RPBE//r²SCAN+rVV10 gives a full inhibitor layer of FC6H4NH2 (bound by FC6H4NH2 → C6H5NF* + ½ H2) on pristine Cu(111) (1.48 nm² periodic slab, molecular surface concentration 5.4 nm⁻²) (remark: r2SCAN+rVV10 missed its lab check on layers' densities and losses; the full layer is unfavourable at 200 °C and 100 Pa) a mean reaction energy per molecule of 1.55 eV and a reaction energy of putting back the most weakly held molecule of 2.85 eV. rev-vdW-DF2//r²SCAN+rVV10 gives a full inhibitor layer of methoxytrimethylsilane (bound by SiMe3(OMe) + H* → SiC3H9* + CH4O) on a-Al₂O₃ (7.2 OH/nm²) (1.11 nm² periodic slab, molecular surface concentration 2.7 nm⁻²) (remark: r2SCAN+rVV10 missed its lab check on layers' densities and losses; one patch of a glass that a learned potential made; sensitive to the site; the slab has a lower form; this layer may not form) a mean reaction energy per molecule of -0.43 eV and a reaction energy of putting back the most weakly held molecule of -0.43 eV. optB88-vdW//r²SCAN+rVV10 gives a full inhibitor layer of 3-hexyne (bound by hexyne + H* → C6H11*) on a-HfO₂ (6.7 OH/nm²) (1.19 nm² periodic slab, molecular surface concentration 2.5 nm⁻²) (remark: r2SCAN+rVV10 missed its lab check on layers' densities and losses; one patch of a glass that a learned potential made; this layer may not form) a mean reaction energy per molecule of -1.85 eV and a reaction energy of putting back the most weakly held molecule of -1.81 eV. optB88-vdW//r²SCAN+rVV10 gives a full inhibitor layer of trimethoxy(phenyl)silane (bound by SiPh(OMe)3 + H* → SiC8H11O2* + CH4O) on a-Si₃N₄ surface bearing 4.3 NH₂ groups and 4.3 NH groups per nm² (1.16 nm² periodic slab, molecular surface concentration 1.7 nm⁻²) (remark: r2SCAN+rVV10 missed its lab check on layers' densities and losses; one patch of a glass that a learned potential made; the slab has a lower form; this layer may not form) a mean reaction energy per molecule of -0.60 eV and a reaction energy of putting back the most weakly held molecule of -0.57 eV. rev-vdW-DF2//r²SCAN+rVV10 predicts that a full inhibitor layer of butylamine (bound by BuNH2 + OH* → C4H10N* + H2O) on amorphous SiO2 with 4.1 OH per nm² (1.45 nm² cell, 3.4 molecules per nm²) (remark: r2SCAN+rVV10 missed its lab check on layers' densities and losses; one patch of a glass that a learned potential made; the full layer is unfavourable at 200 °C and 100 Pa; the slab has a lower form; this layer may not form) has a mean reaction energy per molecule of 0.16 eV and a reaction energy of putting back the most weakly held molecule of 0.31 eV. r²SCAN+rVV10 predicts that a full inhibitor layer of acetylacetone (enol) (bound by Hacac + OH* → C5H7O2* + H2O) on amorphous Ta2O5 with 4.7 OH per nm² (1.27 nm² cell, 3.1 molecules per nm²) (remark: this method missed its lab check on layers' densities and losses; one patch of a glass that a learned potential made; the slab has a lower form) has a mean reaction energy per molecule of -0.39 eV and a reaction energy of putting back the most weakly held molecule of 0.07 eV. rev-vdW-DF2//r²SCAN+rVV10 predicts that a full inhibitor layer of imidazole (bound by imidazole → C3H3N2* + ½ H2) on TiN(100) (clean surface) (1.78 nm² periodic slab, molecular surface concentration 3.9 nm⁻²) (remark: r2SCAN+rVV10 missed its lab check on layers' densities and losses) has a mean reaction energy per molecule of -0.90 eV and a reaction energy of putting back the most weakly held molecule of -1.09 eV. optB88-vdW//r²SCAN+rVV10 predicts that a full inhibitor layer of acetone (bound by acetone → C3H5O* + ½ H2) on pristine Ru(0001) (1.57 nm² periodic slab, molecular surface concentration 4.4 nm⁻²) (remark: r2SCAN+rVV10 missed its lab check on layers' densities and losses) has a mean reaction energy per molecule of -0.88 eV and a reaction energy of putting back the most weakly held molecule of -0.68 eV.